Calculated properties

r2SCAN meta-GGA run on V6RhAs (Pm-3) finished: interband ε2 (3 eV) = 20, interband ε2 (5 eV) = 11